DFT results

r²SCAN+rVV10 run on monoclinic CuBa₂ in No. 12 finished: Ba 5p PDOS per atom integrated over occupied states = 6.0, centroid of the occupied Ba 5p PDOS (E_VBM = 0) = -14.47 eV, Cu 3d PDOS per atom integrated over occupied states = 9.9, centroid of the occupied Cu 3d PDOS (E_VBM = 0) = -2.98 eV
r2SCAN run on tetragonal Ir₃Zr₂Sc in No. 123 finished: Sc 3d PDOS per atom integrated over occupied states = 1.8, occupied Sc 3d band centre relative to EF = -3.08 eV, Zr 4d PDOS per atom integrated over occupied states = 3.0, occupied Zr 4d band centre relative to EF = -3.60 eV, Ir 5d PDOS per atom integrated over occupied states = 8.0, occupied Ir 5d band centre relative to EF = -3.40 eV
r2SCAN run on monoclinic Cu₅Ni₆Sb in No. 10 finished: Ni 3d PDOS per atom integrated over occupied states = 9.0, occupied Ni 3d band centre relative to EF = -1.60 eV, Cu 3d PDOS per atom integrated over occupied states = 9.7, occupied Cu 3d band centre relative to EF = -2.91 eV, Sb 5s PDOS per atom integrated over occupied states = 1.6, occupied Sb 5s band centre relative to EF = -11.07 eV
r2SCAN run on Sr2Pd2Au15 in R-3m finished: Pd 4d PDOS per atom integrated over occupied states = 9.6, occupied Pd 4d band centre relative to EF = -1.80 eV, Au 5d PDOS per atom integrated over occupied states = 9.8, occupied Au 5d band centre relative to EF = -4.39 eV
r2SCAN run on Tb9Sb5O5 in P4/n finished: O 2p PDOS per atom integrated over occupied states = 4.8, occupied O 2p band centre relative to EF = -6.00 eV
r²SCAN+rVV10 run on rhombohedral PuY₃K₄Se₈ in No. 166 finished: Se 4p PDOS per atom integrated over occupied states = 4.9, centroid of the occupied Se 4p PDOS (E_VBM = 0) = -2.39 eV
r2SCAN run on MnRh4Sn2 in R-3m finished: Mn 3d PDOS per atom integrated over occupied states = 5.5, occupied Mn 3d band centre relative to EF = -2.86 eV, Rh 4d PDOS per atom integrated over occupied states = 8.5, occupied Rh 4d band centre relative to EF = -2.29 eV, Sn 5s PDOS per atom integrated over occupied states = 1.3, occupied Sn 5s band centre relative to EF = -8.21 eV
r²SCAN+rVV10 run on monoclinic C₄H₁₂N₁₄O₂ in No. 14 finished: N 2p PDOS per atom integrated over occupied states = 3.4, centroid of the occupied N 2p PDOS (E_VBM = 0) = -5.16 eV
r2SCAN run on Pd2Pt4Sb in P1 finished: Sb 5p PDOS per atom integrated over occupied states = 3.0, occupied Sb 5p band centre relative to EF = -5.53 eV
r2SCAN run on orthorhombic PtIrMnTa in No. 47 finished: Ta 5d PDOS per atom integrated over occupied states = 3.9, occupied Ta 5d band centre relative to EF = -3.57 eV, Mn 3d PDOS per atom integrated over occupied states = 5.7, occupied Mn 3d band centre relative to EF = -2.67 eV, Ir 5d PDOS per atom integrated over occupied states = 8.0, occupied Ir 5d band centre relative to EF = -3.51 eV
r2SCAN run on rhombohedral Ga₂Zn₁₅Mg₂ in No. 166 finished: Zn 3d PDOS per atom integrated over occupied states = 10, occupied Zn 3d band centre relative to EF = -8.00 eV, Ga 4s PDOS per atom integrated over occupied states = 1.5, occupied Ga 4s band centre relative to EF = -6.46 eV, Ga 4p PDOS per atom integrated over occupied states = 3.2, occupied Ga 4p band centre relative to EF = -3.75 eV
r2SCAN run on hexagonal In₃AuPtSc₃ in No. 174 finished: Sc 3d PDOS per atom integrated over occupied states = 1.8, occupied Sc 3d band centre relative to EF = -2.25 eV, Pt 5d PDOS per atom integrated over occupied states = 8.9, occupied Pt 5d band centre relative to EF = -3.92 eV, Au 5d PDOS per atom integrated over occupied states = 9.6, occupied Au 5d band centre relative to EF = -5.32 eV
r2SCAN run on tetragonal Sn₂GaMg in No. 123 finished: Sn 5p PDOS per atom integrated over occupied states = 2.8, occupied Sn 5p band centre relative to EF = -3.15 eV
r²SCAN+U run on triclinic Dy₂CoS₂O₁₄Te₂ in No. 2 finished: Te 5p PDOS per atom integrated over occupied states = 1.9, centroid of the occupied Te 5p PDOS (E_VBM = 0) = -4.42 eV, S 3p PDOS per atom integrated over occupied states = 1.2, centroid of the occupied S 3p PDOS (E_VBM = 0) = -7.18 eV, O 2p PDOS per atom integrated over occupied states = 4.9, centroid of the occupied O 2p PDOS (E_VBM = 0) = -3.42 eV
r2SCAN run on tetragonal Ni₂Y₅Te in No. 140 finished: Te 5p PDOS per atom integrated over occupied states = 4.4, occupied Te 5p band centre relative to EF = -4.56 eV
r2SCAN run on mullite-type Al₂Ga₂Bi₂O₉ finished: Bi 6s PDOS per atom integrated over occupied states = 1.7, centroid of the occupied Bi 6s PDOS (E_VBM = 0) = -7.96 eV, Bi 6p PDOS per atom integrated over occupied states = 1.4, centroid of the occupied Bi 6p PDOS (E_VBM = 0) = -3.21 eV, Ga 4s PDOS per atom integrated over occupied states = 0.5, centroid of the occupied Ga 4s PDOS (E_VBM = 0) = -5.76 eV
r²SCAN+rVV10 run on trigonal Pt₂SbTe₃ in No. 164 finished: Te 5s PDOS per atom integrated over occupied states = 1.9, occupied Te 5s band centre relative to EF = -11.98 eV, Te 5p PDOS per atom integrated over occupied states = 4.1, occupied Te 5p band centre relative to EF = -3.89 eV
r2SCAN run on filled skutterudite Ru₄CaAs₁₂ finished: Ru 4d PDOS per atom integrated over occupied states = 7.5, occupied Ru 4d band centre relative to EF = -1.90 eV, As 4s PDOS per atom integrated over occupied states = 1.7, occupied As 4s band centre relative to EF = -10.65 eV, As 4p PDOS per atom integrated over occupied states = 3.3, occupied As 4p band centre relative to EF = -3.12 eV
r²SCAN+rVV10 run on orthorhombic C₂H₇NaO₄S₂ in No. 33 finished: H 1s PDOS per atom integrated over occupied states = 0.6, centroid of the occupied H 1s PDOS (E_VBM = 0) = -5.58 eV, C 2p PDOS per atom integrated over occupied states = 3.1, centroid of the occupied C 2p PDOS (E_VBM = 0) = -5.00 eV, O 2p PDOS per atom integrated over occupied states = 4.9, centroid of the occupied O 2p PDOS (E_VBM = 0) = -3.34 eV
r²SCAN+rVV10 run on (C4H8N10)Cl2·2H2O in P-1 finished: C 2p PDOS per atom integrated over occupied states = 2.1, centroid of the occupied C 2p PDOS (E_VBM = 0) = -6.14 eV, H 1s PDOS per atom integrated over occupied states = 0.5, centroid of the occupied H 1s PDOS (E_VBM = 0) = -7.36 eV, O 2p PDOS per atom integrated over occupied states = 5.0, centroid of the occupied O 2p PDOS (E_VBM = 0) = -3.75 eV
r²SCAN+rVV10 run on La3FeBr3 in P21/m finished: La 5d PDOS per atom integrated over occupied states = 2.0, centroid of the occupied La 5d PDOS (E_VBM = 0) = -2.22 eV, La 4f PDOS per atom integrated over occupied states = 0.2, centroid of the occupied La 4f PDOS (E_VBM = 0) = -1.71 eV, Fe 3d PDOS per atom integrated over occupied states = 7.0, centroid of the occupied Fe 3d PDOS (E_VBM = 0) = -1.54 eV
r²SCAN+rVV10 run on rhombohedral Pu₃PaNa₃Te₈ in No. 166 finished: Pa 6d PDOS per atom integrated over occupied states = 2.5, Pa 5f PDOS per atom integrated over occupied states = 1.8, centroid of the occupied Pa 5f PDOS (E_VBM = 0) = -0.73 eV, Pu 6d PDOS per atom integrated over occupied states = 2.1, Pu 5f PDOS per atom integrated over occupied states = 5.4, centroid of the occupied Pu 5f PDOS (E_VBM = 0) = -1.15 eV
r2SCAN run on tetragonal YLa₂Si₂ in No. 127 finished: La 5d PDOS per atom integrated over occupied states = 2.2, occupied La 5d band centre relative to EF = -1.77 eV, La 4f PDOS per atom integrated over occupied states = 0.1, occupied La 4f band centre relative to EF = -1.38 eV, Y 4d PDOS per atom integrated over occupied states = 1.8, occupied Y 4d band centre relative to EF = -1.58 eV
r²SCAN+rVV10 run on triclinic C₁₆H₆F₁₀N₂ in No. 2 finished: F 2p PDOS per atom integrated over occupied states = 5.2, centroid of the occupied F 2p PDOS (E_VBM = 0) = -6.57 eV
r2SCAN run on orthorhombic Ga₄MnY in No. 63 finished: Ga 4p PDOS per atom integrated over occupied states = 2.1, occupied Ga 4p band centre relative to EF = -3.49 eV
r2SCAN run on cubic Pd₇Te in No. 225 finished: Pd 4d PDOS per atom integrated over occupied states = 9.3, occupied Pd 4d band centre relative to EF = -2.49 eV, Te 5s PDOS per atom integrated over occupied states = 1.7, occupied Te 5s band centre relative to EF = -12.68 eV, Te 5p PDOS per atom integrated over occupied states = 3.6, occupied Te 5p band centre relative to EF = -5.79 eV
r2SCAN run on Mg2Ag3Zn2 in C2/m finished: Ag 4d PDOS per atom integrated over occupied states = 9.9, occupied Ag 4d band centre relative to EF = -5.42 eV, Zn 3d PDOS per atom integrated over occupied states = 10, occupied Zn 3d band centre relative to EF = -7.79 eV
r²SCAN+rVV10 run on triclinic C₁₂H₁₀CuN₁₂ in No. 2 finished: H 1s PDOS per atom integrated over occupied states = 0.6, centroid of the occupied H 1s PDOS (E_VBM = 0) = -6.76 eV
r2SCAN run on monoclinic CdP₂O₆ in No. 15 finished: Cd 4d PDOS per atom integrated over occupied states = 10, centroid of the occupied Cd 4d PDOS (E_VBM = 0) = -5.40 eV, P 3p PDOS per atom integrated over occupied states = 1.1, centroid of the occupied P 3p PDOS (E_VBM = 0) = -5.64 eV, O 2p PDOS per atom integrated over occupied states = 5.1, centroid of the occupied O 2p PDOS (E_VBM = 0) = -2.84 eV
r²SCAN+U run on orthorhombic Fe₂ScO₅B in No. 55 finished: Fe 3d PDOS per atom integrated over occupied states = 6.2, centroid of the occupied Fe 3d PDOS (E_VBM = 0) = -3.68 eV, Sc 3d PDOS per atom integrated over occupied states = 1.2, centroid of the occupied Sc 3d PDOS (E_VBM = 0) = -4.88 eV, B 2p PDOS per atom integrated over occupied states = 1.0, centroid of the occupied B 2p PDOS (E_VBM = 0) = -6.51 eV
r2SCAN run on inverse perovskite InDy₃N finished: Dy 5d PDOS per atom integrated over occupied states = 1.9, occupied Dy 5d band centre relative to EF = -2.40 eV, In 5s PDOS per atom integrated over occupied states = 1.1, occupied In 5s band centre relative to EF = -6.05 eV, In 5p PDOS per atom integrated over occupied states = 2.5, occupied In 5p band centre relative to EF = -1.89 eV
r2SCAN run on Dy-124 (Cu₄DyBa₂O₈) finished: Ba 5p PDOS per atom integrated over occupied states = 5.9, occupied Ba 5p band centre relative to EF = -11.38 eV, Dy 5d PDOS per atom integrated over occupied states = 1.2, occupied Dy 5d band centre relative to EF = -3.81 eV, Cu 3d PDOS per atom integrated over occupied states = 9.2, occupied Cu 3d band centre relative to EF = -2.86 eV